Simulation summary

[transition-state theory on optB88-vdW//r2SCAN+rVV10] pristine Mo(110), reaction Mo(NtBu)2(NMe2)2 → Mo(NtBu)2(NMe2)* + NMe2* (Mo(NtBu)2(NMe2)2 = bis(tert-butylimido)bis(dimethylamido)molybdenum) at a full inhibitor layer of trimethoxy(propyl)silane (bound by Si(nPr)(OMe)3 → SiC5H13O2* + CH2O* + ½ H2; 2.0 per nm²), less one molecule per cell,, 10 Pa gas pressure, 1.54 nm² cell (remark: not checked against measurements; from a constrained structure, not a true saddle; the inhibitors move aside, over an unknown barrier; the top may be a constrained point on the way into the layer; with estimated vibrations): log10 of the surface reaction rate constant relative to the adsorbed state, k in s⁻¹, T = 250 °C = -13.4
[transition-state theory on ωB97M-V//r2SCAN+rVV10] a-SiO2 (4.1 OH/nm²), reaction [C2H3O2]* + Ru(dmpd)2 → dmpd* + [C2H3O2]Ru(dmpd) (Ru(dmpd)2 = bis(2,4-dimethylpentadienyl)ruthenium) at a full inhibitor layer of acetic acid (bound by AcOH + OH* → C2H3O2* + H2O; 3.4 per nm²), less one molecule per cell,, 10 Pa gas pressure, 1.45 nm² cell (remark: not checked against measurements; a higher saddle may lie on the way; a lower path may exist; from a constrained structure, not a true saddle; one patch of a glass that a learned potential made; the slab has a lower form; with estimated vibrations): log10 of the surface reaction rate constant relative to the adsorbed state, k in s⁻¹, T = 250 °C = -25.9
[transition-state theory on HSE06-D3(BJ)//r2SCAN+rVV10] Si0.5Ge0.5(100)-(2×1), with one H on each dimer atom, reaction SiH4 → SiH3* + H* (opening one of the surface's Si-Ge bonds), 1.22 nm² cell, gas at 10 Pa (remark: r2SCAN+rVV10 missed its lab check on sticking probabilities; one random arrangement of the alloy; with estimated vibrations): log10 of the surface reaction rate constant relative to the adsorbed state, k in s⁻¹, T = 250 °C = -7.9
[transition-state theory on optB88-vdW//r2SCAN+rVV10] hydroxylated monoclinic HfO2(-111), with 2.3 terminal OH and 2.3 bridging OH per nm², reaction Hf(NMe2)4 → Hf(NMe2)3* + NMe2* (with further changes of bonds; Hf(NMe2)4 = tetrakis(dimethylamido)hafnium), 1.31 nm² cell, gas at 10 Pa (remark: r2SCAN+rVV10 missed its lab check on sticking probabilities; with estimated vibrations): log10 of the surface reaction rate constant relative to the adsorbed state, k in s⁻¹, T = 250 °C = 6.2
[transition-state theory on optB88-vdW//r2SCAN+rVV10] a-Al2O3 (7.2 OH/nm²), reaction O-H* + MoCl5 → O-MoCl4* + HCl at a full inhibitor layer of 1-octanethiol (bound by OctSH + OH* → C8H17S* + H2O; 4.5 per nm²), 10 Pa gas pressure, 1.11 nm² cell (remark: not checked against measurements; a higher saddle may lie on the way; from a constrained structure, not a true saddle; one patch of a glass that a learned potential made; the slab has a lower form; with estimated vibrations): log10 of the surface reaction rate constant relative to the adsorbed state, k in s⁻¹, T = 400 °C = -9.2
[transition-state theory on optB88-vdW//r2SCAN+rVV10] pristine Ru(0001), reaction HfCp(NMe2)3 → Hf(C5H5)(NMe2)2* + NMe2* (HfCp(NMe2)3 = (cyclopentadienyl)tris(dimethylamido)hafnium) at a full inhibitor layer of butanethiol (bound by BuSH → C4H9S* + ½ H2; 5.7 per nm²), 10 Pa gas pressure, 1.57 nm² cell (remark: not checked against measurements; a surface atom is drawn up, over an unknown barrier; from a constrained structure, not a true saddle; the inhibitors move aside, over an unknown barrier; with estimated vibrations): log10 of the surface reaction rate constant relative to the adsorbed state, k in s⁻¹, T = 250 °C = -70.1
[transition-state theory on rev-vdW-DF2//r2SCAN+rVV10] amorphous MoO3 with 4.1 OH per nm² (a model of molybdenum's native oxide), carrying the product of Mo(CO)6 → Mo(CO)5* + CO, reaction Mo(CO)5* + H2 → Mo(CO)4(H2)* + CO, 10 Pa gas pressure, 1.46 nm² cell (remark: not checked against measurements; from a constrained structure, not a true saddle; one patch of a glass that a learned potential made; the precursor's own reaction is doubtful; with estimated vibrations): log10 of the surface reaction rate constant relative to the adsorbed state, k in s⁻¹, T = 250 °C = -1.8
[transition-state theory on optB88-vdW//r2SCAN+rVV10] pristine W(110), reaction PhPO3H2 → C6H6O3P* + H* (by O-H scission; PhPO3H2 = phenylphosphonic acid), 10 Pa gas pressure, 1.13 nm² cell (remark: r2SCAN+rVV10 missed its lab check on sticking probabilities): log10 of the surface reaction rate constant relative to the adsorbed state, k in s⁻¹, T = 250 °C = 12.7, log10 kr (reverse reaction, kr in s⁻¹) at 250 °C = -4.5, log10 of the reaction probability at 250 °C = 0.0
[transition-state theory on rev-vdW-DF2//r2SCAN+rVV10] monoclinic ZrO2(-111), hydroxylated (4.5 bridging OH per nm²), reaction Ru(tmm)(CO)3 → Ru(tmm)(CO)2* + CO (Ru(tmm)(CO)3 = tricarbonyl(trimethylenemethane)ruthenium) at a full inhibitor layer of acetylacetone (enol) (bound by Hacac + OH* → C5H7O2* + H2O; 3.0 per nm²), 10 Pa gas pressure, 1.33 nm² cell (remark: not checked against measurements; from a constrained structure, not a true saddle; with estimated vibrations): log10 of the surface reaction rate constant relative to the adsorbed state, k in s⁻¹, T = 250 °C = -26.8
[transition-state theory on rev-vdW-DF2//r2SCAN+rVV10] amorphous Si3N4, surface groups: 4.3 NH2/nm² + 4.3 NH/nm², reaction [C2H3O2]* + TiCl4 → Cl* + [C2H3O2]TiCl3 at a full inhibitor layer of acetic acid (bound by AcOH + NH2* → C2H3O2* + NH3; 4.3 per nm²), 10 Pa gas pressure, 1.16 nm² cell (remark: not checked against measurements; its edge-sharing tetrahedra may be unusually reactive; one patch of a glass that a learned potential made; the slab has a lower form; with estimated vibrations): log10 of the surface reaction rate constant relative to the adsorbed state, k in s⁻¹, T = 250 °C = -1.5
[transition-state theory on rev-vdW-DF2//r2SCAN+rVV10] pristine Cu(111), reaction [C2H3O2]* + Hf(NEtMe)4 → NEtMe* + [C2H3O2]Hf(NEtMe)3* (Hf(NEtMe)4 = tetrakis(ethylmethylamido)hafnium) at a full inhibitor layer of acetic acid (bound by AcOH → C2H3O2* + ½ H2; 6.7 per nm²), less one molecule per cell,, 10 Pa gas pressure, 1.48 nm² cell (remark: not checked against measurements; an unconfirmed saddle; with estimated vibrations): log10 of the surface reaction rate constant relative to the adsorbed state, k in s⁻¹, T = 250 °C = -4.4
[transition-state theory on rev-vdW-DF2//r2SCAN+rVV10] TiN(100) (clean surface), reaction [C4H7O]* + MoF6 → F* + [C4H7O]MoF5* at a full inhibitor layer of butanal (bound by butanal → C4H7O* + ½ H2; 5.6 per nm²), less one molecule per cell,, 10 Pa gas pressure, 1.78 nm² cell (remark: not checked against measurements; a lower path may exist; from a constrained structure, not a true saddle; the top may be a constrained point on the way into the layer; with estimated vibrations): log10 of the surface reaction rate constant relative to the adsorbed state, k in s⁻¹, T = 400 °C = 1.0